{"formula": "AlTlSSe", "sg": "R3m", "case": "under biaxial strain of +0.75% in the (0001) plane", "xc": "GGA-PBEsol", "lattice constant a [Å]": 3.683, "lattice constant c [Å]": 22.47, "density [g/cm³]": 6.462, "mean distance to the nearest neighbour [Å]": 2.676, "shortest distance from Se to its first shell of neighbours [Å]": 2.565, "longest distance from Se to its first shell of neighbours [Å]": 2.565}
{"formula": "AlHf4N3", "sg": "P63/mmc", "case": "under biaxial strain of -0.5% in the (0001) plane", "xc": "GGA-PBEsol", "volume [Å³/atom]": 13}
{"formula": "Si2GeO6", "sg": "C222", "case": "at 10 gigapascals", "xc": "HSE06@PBE", "computed smallest direct gap [eV]": 6.906}
{"formula": "WMo2Al", "sg": "Ama2", "case": "-2.4% uniaxial strain along [001]", "xc": "EAM (force field)", "energy relative to the unstrained cell [meV/atom]": 7.965, "uniaxial stress, positive in tension [GPa]": -6.356}
{"formula": "ZrWS4", "sg": "P-6m2", "case": "+3% biaxial strain parallel to (0001), zero out-of-plane strain", "xc": "LDA", "computed band gap [eV]": 0.0}
{"formula": "SiIn", "sg": "P63mc", "xc": "PET-OMAD-S (machine-learned potential)", "energy relative to the I-4m2 structure [meV/atom]": 122.4}
{"formula": "MnCdSSe", "sg": "Cm", "case": "under biaxial strain of -1.5% in the (001) plane", "xc": "GGA-PBEsol", "lattice constant a [Å]": 14.90, "lattice constant b [Å]": 4.060, "lattice constant c [Å]": 7.209, "density [g/cm³]": 4.766, "mean distance to the nearest neighbour [Å]": 2.451, "shortest distance from S to its first shell of neighbours [Å]": 2.367}
{"formula": "Zn2CdMgO4", "sg": "Amm2", "case": "under biaxial strain of +2.4% in the (001) plane", "xc": "MS2", "computed band gap [eV]": 0.8}
{"formula": "ScYTi2O6", "sg": "R32", "case": "at 4.5 GPa", "xc": "WC", "computed band gap [eV]": 0.0}
{"formula": "Co6FeMn", "sg": "P4/mmm", "xc": "GGA-PBEsol", "lattice constant a [Å]": 3.469, "lattice constant c [Å]": 6.918}
{"formula": "VLaBa2O6", "sg": "I4/m", "xc": "PET-OMat-S (machine-learned potential)", "shear modulus (Hill average) [GPa]": 36.51, "Young's modulus (Hill average) [GPa]": 99.63, "elastic constant C11 [GPa]": 180.0, "elastic constant C12 [GPa]": 94.17, "elastic constant C13 [GPa]": 81.57, "elastic constant C33 [GPa]": 233.1}
{"formula": "IrCo5MoW", "sg": "Amm2", "xc": "r²SCAN", "density [g/cm³]": 13.20, "mean distance to the nearest neighbour [Å]": 2.512, "lattice constant a [Å]": 4.173, "lattice constant b [Å]": 5.193, "lattice constant c [Å]": 8.898, "mean distance from the Co site to its 12 nearest neighbours [Å]": 2.569}